Computed values

Compound & Symmetry & System & Functional & Remark & Result \\
\hline
amorphous oxide with a metal composition of In:Ga:Zn = 2:3:1 & - & O atom (neighbours Ga at 1.91 Å (which has 4 O), Zn at 2.08 Å (4 O), In at 2.25 Å (5 O), In at 2.31 Å (5 O); 2.26 Å from the defect) at an O vacancy (charge +2; the missing O was bonded to 1 In and 2 Ga; nearest metals In at 2.2 Å, Ga at 2.2 Å, Ga at 2.3 Å, In at 3.4 Å and Zn at 3.4 Å) & HSE06 ΔSCF on r²SCAN geometries & not checked against measurements; a learned potential made the glass; without the cell's charged background, about 0.2 eV higher per unit of positive charge & O 1s core-level shift (CLS) from the mean O binding energy in the pristine film 0.53 eV \\
amorphous SiO2 with 4.1 OH groups/nm² & - & C atom (in C6H6N; bonded to 2 C and N) of the adsorbed product of the step OH* + aniline → NHPh* + H2O, coverage = 0.69/nm2 & r²SCAN+rVV10 & one small patch, and a learned potential made the glass; the surface is metastable, as it has a lower form; the product may have lower forms & r(C-C) 1.40 Å; bond length d(C-N) 1.40 Å; height h above the top non-H atom of the adsorbate-free slab 0.1 Å \\
bare Si(100) p(2×2) surface with tilted dimers & - & Cl atom (bonded to Si of the surface) of reacted TaCl5 (split into Cl4Ta (on Si) and Cl (on Si)), coverage = 0.85/nm2 & r²SCAN ΔSCF on r²SCAN+rVV10 geometries & its lab check passed, but had no case like this; other products may be lower & Cl 2p3/2 XPS binding energy referred to the vacuum level of the surface before adsorption and calibrated to a single measured peak 203.98 eV \\
β-Si3N4 & P63/m & Ge on Si's site next to a vacancy of N, on the N site with 3 Si neighbours at a mean 1.74 Å, net spin 1 μB at charge -2 and 0 μB at charge -3, in a metastable form at charge -3 & DD-r²SCAN & such values missed their lab check & E(q = -2, R_eq of q = -3) − E(q = -2, R_eq of q = -2) 1.11 eV; electron–phonon coupling strength (Huang–Rhys factor) in charge state -2, from the geometry of charge state -3 25; energy of the effective phonon mode at charge -2, 1D configuration coordinate for the -2/-3 transition 38 meV; E(q = -3, R_eq of q = -2) − E(q = -3, R_eq of q = -3) 1.02 eV; electron–phonon coupling strength (Huang–Rhys factor) in charge state -3, from the geometry of charge state -2 26; energy of the effective phonon mode at charge -3, 1D configuration coordinate for the -2/-3 transition 33 meV \\
amorphous oxide with a metal composition of In:Ga:Zn = 1:3:6 & - & Zn atom (neighbours O at 1.90, 1.95, 1.97 and 2.10 Å; nearest metal Zn at 2.75 Å), quenched sample no. 2, free of defects & LAK ΔSCF on r²SCAN geometries & not checked against measurements; a learned potential made the glass & Zn 2p core-level shift (CLS) from the mean Zn binding energy in the pristine film -0.01 eV \\
AlRh & Pm-3m & self-supporting film (orientation (111), thickness 1.12 nm), 13-atomic-layer slab with two Al-terminated surfaces & r2SCAN & this method missed its lab check on elements' work functions & work function Φ 4.63 eV \\
Ce:ZrO2 (monoclinic P21/c, 12.5% cation substitution, adjacent cation planes ⊥ polar-phase a axis filled in sequence) & - & fully relaxed Zr28Ce4O64 supercell & r²SCAN+rVV10 & - & average Bader charge of Ce 2.40 e; average Bader charge of Zr 2.68 e; average Bader charge of O -1.32 e \\
monoclinic HfO2 & P21/c & interstitial O, charge +2 & r2SCAN & such values missed their lab check & O 1s binding energy shift relative to defect-free bulk in the initial-state approximation (single atom 2.8 Å from the defect centre) 0.44 eV; initial-state O 1s core-level binding-energy shift relative to the perfect crystal (single atom 3.0 Å from the defect center, lower value of the 2 inequivalent sites at that distance) 0.51 eV; O 1s BE(defective) − BE(pristine), initial state only, single atom, higher-valued of 2 kinds of site at 3.0 Å from the defect centre 0.66 eV; initial-state O 1s core-level binding-energy shift relative to the perfect crystal (single atom 3.2 Å from the defect center, lower value of the 2 inequivalent sites at that distance) 0.40 eV; O 1s BE(defective) − BE(pristine), initial state only, single atom, higher-valued of 2 kinds of site at 3.2 Å from the defect centre 0.50 eV; O 1s binding energy shift relative to defect-free bulk in the initial-state approximation (single atom 3.9 Å from the defect centre) 0.67 eV \\
a single Pt adatom on bare α-Al2O3(0001) & - & - & r²SCAN+rVV10 & - & nearest-neighbor O distance at the lowest-energy site 1.99 Å; height above the topmost atom of the clean surface at the most stable adsorption site 1.84 Å; Bader charge in the most favourable adsorption site -0.26 e; absolute Hirshfeld spin moment of the adatom at its most stable site 0.00 μB \\
Si0.5Ge0.5(100)-(2×1) surface with one Cl on each dimer atom, after F has replaced 6.5 Cl per nm² & - & reaction Cl(surface) + HF(g) → F(surface) + HCl(g), 1.23 nm² supercell & HSE06//r²SCAN+rVV10 & r2SCAN+rVV10 missed its lab check on metals; a rebuilt layer, which a real surface needn't reach; one random arrangement of the alloy & mean energy of reaction for building up this coverage from zero -0.10 eV; mean energy change of the reaction on going from 4.9 nm⁻² to this coverage -0.16 eV \\
amorphous oxide with a metal composition of In:Ga:Zn = 1:2:1 & - & Zn atom (neighbours O at 1.96, 2.00 and 2.00 Å; H at 1.64 Å; nearest metal Zn at 2.89 Å; 1.64 Å from the defect) at an O vacancy holding two H (charge 0; as two H on metals; the missing O was bonded to 1 Ga and 3 Zn; nearest metals Zn at 1.7 Å, Zn at 1.9 Å, Zn at 1.9 Å, Ga at 2.4 Å and In at 3.5 Å) & HSE06 ΔSCF on r²SCAN geometries & not checked against measurements; a learned potential made the glass; includes a lasting rearrangement of the glass & Zn 2p core-level shift (CLS) from the mean Zn binding energy in the pristine film 0.47 eV \\
gas-phase dissociation TaCl(OEt)⁺ → TaCl + OEt⁺ (rearranged) & - & - & ωB97M-V//ωB97X-D3(BJ) & not checked against measurements; a ground state's spin is unsure & D(0 K) 4.43 eV \\
isolated neutral Zn–In atom pair & - & lowest electronic state found, head-on collision, vs. center-of-mass energy & scalar-relativistic PBE0 & not checked against measurements & classical turning point at 1 eV 2.144 Å; classical turning point at 3 eV 1.932 Å; classical turning point at 10 eV 1.652 Å; classical turning point at 30 eV 1.385 Å; classical turning point at 100 eV 1.112 Å; classical turning point at 300 eV 0.873 Å \\
amorphous oxide of Ga and Zn in the atomic ratio 1:5 & - & O atom (bonded to 4 Zn; 3.13 Å from the defect) at an O vacancy holding two H (charge 0; as two H on metals; the missing O was bonded to 4 Zn; nearest metals Zn at 1.7 Å, Zn at 1.8 Å, Zn at 2.8 Å, Zn at 2.9 Å and Zn at 3.7 Å) & r2SCAN & not checked against measurements; a learned potential made the glass; with the core hole its sign may differ & O 1s binding energy shift in the initial-state approximation, relative to the O mean in the pristine film -0.07 eV; initial-state contribution to the O 1s binding energy shift, referenced to the same atom with no defect present 0.13 eV \\
tetragonal rutile SnO2 & - & Be_Sn & r2SCAN & this charge state isn't settled & distance between Be and its nearest neighbor O in the -2 charge state 1.66 Å; displacement of Be from the lattice site in charge state -2 0.63 Å \\
Ruddlesden-Popper Sr2TiO4 supercell (4 f.u.) containing 1 La and 1 Na on the Sr sublattice & - & lowest arrangement found, stress-free, space group Cm, the ideal Ruddlesden-Popper cell's axes a ≤ b & LDA & the same calculation in r2SCAN+rVV10 missed its lab check; the cell is polar, so this may be a frozen ferroelectric's response & soft phonon frequency for polarization along a 96 cm-1; polar soft-mode frequency ω_SM along b 149 cm-1; frequency of the soft mode polarized along c 224 cm-1; relative contribution of the soft mode to the lattice dielectric constant along a 0.20; Δε_soft/ε_ion along b 0.17; Δε_soft/ε_ion along c 0.14 \\
a shorted capacitor of tetragonal (P4mm) BaTiO3 (001) between SrO-ended SrRuO3(001) electrodes & - & 17 cation planes thick, ending in TiO2, cubic perovskite SrRuO3 strained to fit the film, abrupt single-domain model, with Al in place of all the outermost cations at its top interface, polarized toward the top interface, reached by spontaneous reversal from the opposite polarity, planes counted from the interface that the polarization points away from & r²SCAN+rVV10 & not checked against measurements & out-of-plane component of the cation–anion relative polar displacement for cation layer 1 0.14 Å; out-of-plane component of the cation–anion relative polar displacement for cation layer 2 0.14 Å; out-of-plane component of the cation–anion relative polar displacement for cation layer 3 0.14 Å; out-of-plane component of the cation–anion relative polar displacement for cation layer 4 0.13 Å; out-of-plane component of the cation–anion relative polar displacement for cation layer 5 0.14 Å; out-of-plane component of the cation–anion relative polar displacement for cation layer 6 0.13 Å \\
Si–N bond cleavage by aqueous OH⁻ in the silicon nitride cluster model Si(NH2)3-NH2 & - & plus 3 explicit H2O, etchant conc. 1 M, proceeding associatively & B3LYP-D4/C-PCM & this method missed its lab check; ωB97M-V's Si-N barriers are far below those from measured etch rates & G(top) − G(bottom) at 25 °C for the two points that set the ωB97M-V barrier 82.5 kJ/mol \\
gas-phase dissociative ionization e⁻ + SiMe2(nPr) → SiMe(nPr)⁺ + CH3 + 2 e⁻ & - & - & B2GP-PLYP-D3(BJ)//ωB97X-D3(BJ) & not checked against measurements & thermochemical reaction threshold ΔE(0 K) 10.06 eV \\
W(110) (clean surface) & - & reaction AlEt3 → C6H14Al* + H* (by C-H scission; AlEt3 = triethylaluminium), surface cell area 1.13 nm² & rev-vdW-DF2//r²SCAN+rVV10 & r2SCAN+rVV10 missed its lab check on barriers; a lower path may exist & apparent activation energy relative to the separated reactants -1.91 eV \\
adatom of Pd on free-standing pentagonal monolayer PdS2 & - & - & HSE06 & a hybrid suits the metal reservoir poorly; not checked against measurements & neutral defect formation energy referenced to fcc Pd 1.35 eV; formation energy of the neutral defect under S-rich conditions 2.64 eV; formation energy of the neutral defect under Pd-rich conditions 1.35 eV \\
the gas-phase dissociative electron attachment e⁻ + MoF5(NHMe) → MoF4(NHMe) + F⁻ & - & - & B2GP-PLYP-D3(BJ)//ωB97X-D3(BJ) & not checked against measurements & thermochemical reaction threshold ΔE(0 K) 0.03 eV \\
rutile-phase TiO2 containing 1 Mg in place of Ti and 2 F in place of O per 16 formula units & - & most stable configuration found, fully relaxed, C2/m symmetry, ideal rutile axes, a ≤ b & LDA & the same calculation in r2SCAN+rVV10 missed its lab check; functionals disagree on whether it's polar; the soft mode is very sensitive to the pseudopotentials; undoped rutile TiO2 comes out much too soft & soft phonon frequency for polarization along a 72 cm-1; polar soft-mode frequency ω_SM along b 72 cm-1; frequency of the soft mode polarized along c 65 cm-1; relative contribution of the soft mode to the lattice dielectric constant along a 0.27; Δε_soft/ε_ion along b 0.27; Δε_soft/ε_ion along c 0.49 \\
NiCl2(10-14) surface & - & reaction Ni* + dmpe(g) → Ni(dmpe)* (dmpe = 1,2-bis(dimethylphosphino)ethane) at a top Ni atom (originally bonded to 5 Cl), 1.44 nm² supercell & r²SCAN+rVV10 & not checked against measurements & ΔE_rxn for the ligand-uptake step -2.76 eV \\